kesterite Ag2ZnGeSe4 was studied in r²SCAN+rVV10, where its total magnetic moment per atom equals 0.0 μB per atom. tetragonal TbTa2Os2 (I4/mmm) was studied in PBEsol (remark: 4f moments left out), where its total magnetic moment per atom equals 0.0 μB per atom. orthorhombic Li2SrTa2O7 (Cmcm) was studied in r2SCAN, where its total magnetic moment per atom equals 0.0 μB per atom. Within r²SCAN+rVV10, rhombohedral ZnGeBiAs (R3m) is found to have a total magnetic moment per atom of 0.0 μB per atom. Within r2SCAN, tetragonal LiHf3Rh4 (P4/mmm) is found to have a total magnetic moment per atom of 0.0 μB per atom. Within r²SCAN+rVV10, Y3InS6 (Cmc21) is found to have a total magnetic moment per atom of 0.0 μB per atom. Within r²SCAN+rVV10, cubic Tm4AsS3 (Pm-3m) (remark: 4f moments left out) is found to have a total magnetic moment per atom of 0.0 μB per atom. Ba3GeO (Pnma) was studied in HSE06, where its total magnetic moment per atom equals 0.0 μB per atom. monoclinic Ag2HfO3 (C2/m) was studied in r2SCAN, where its total magnetic moment per atom equals 0.0 μB per atom. Within r²SCAN+rVV10, monoclinic Ge5Te7 (C2/m) is found to have a total magnetic moment per atom of 0.0 μB per atom. tetragonal Sc2CoAl8 (P4/mmm) was studied in r2SCAN, where its total magnetic moment per atom equals 0.0 μB per atom. orthorhombic Sc2TeSe2 (Fddd) was studied in HSE06+D3, where its total magnetic moment per atom equals 0.0 μB per atom. cubic V6FeNi (Pm-3) was studied in r2SCAN, where its total magnetic moment per atom equals 0.0 μB per atom. cubic Fe13Si3 (Pm-3m) was studied in r2SCAN, where its total magnetic moment per atom equals 1.9 μB per atom. Within HSE06+D3, triclinic Pd4Te3I4 (P-1) is found to have a total magnetic moment per atom of 0.0 μB per atom. Within HSEsol, monoclinic In3AsSe3 (Cm) is found to have a total magnetic moment per atom of 0.0 μB per atom. Within r2SCAN, orthorhombic MgIrGa (Pnma) is found to have a total magnetic moment per atom of 0.0 μB per atom. Within r²SCAN+rVV10, SnCl2F2 (C2/c) is found to have a total magnetic moment per atom of 0.0 μB per atom. triclinic Ta5H3 (P1) was studied in r2SCAN, where its total magnetic moment per atom equals 0.0 μB per atom. Within r²SCAN+U, CaFe2Si4O12 (C2) is found to have a total magnetic moment per atom of 0.0 μB per atom. Within r2SCAN, orthorhombic CaCTeO5 (Pbca) is found to have a total magnetic moment per atom of 0.0 μB per atom. triclinic TlO(CH4N2)(CH4PO3N2)(CH5PO3N2)2(OH)2 (P1) was studied in r²SCAN+rVV10 (remark: the magnetic order is undecided), where its total magnetic moment per atom equals 0.0 μB per atom. Within r2SCAN, HfZr4N4 (C2/m) is found to have a total magnetic moment per atom of 0.0 μB per atom. Within r2SCAN, orthorhombic Ti3CAs (Cmcm) is found to have a total magnetic moment per atom of 0.0 μB per atom. Within PBEsol, chalcopyrite CdSiAs2 (I-42d) is found to have a total magnetic moment per atom of 0.0 μB per atom. HoCuS2 (Pnma) was studied in r2SCAN (remark: 4f moments left out), where its total magnetic moment per atom equals 0.0 μB per atom. orthorhombic Co8O2(TeO6)(AsO4)2 (Cmce) was studied in r²SCAN+U, where its total magnetic moment per atom equals 0.0 μB per atom. Within r2SCAN, hexagonal ScMgIn (P-62m) is found to have a total magnetic moment per atom of 0.0 μB per atom. Within HSE06, monoclinic HgGeS (P21/m) is found to have a total magnetic moment per atom of 0.0 μB per atom. Within r2SCAN, monoclinic Sr2ZnWO6 (P21/c) is found to have a total magnetic moment per atom of 0.0 μB per atom. Within PBEsol, rhombohedral Ce3NpO8 (R-3m) (remark: the magnetic order is undecided) is found to have a total magnetic moment per atom of 0.2 μB per atom. Within r²SCAN+U, monoclinic La2MgTiO6 (P21/c) is found to have a total magnetic moment per atom of 0.0 μB per atom.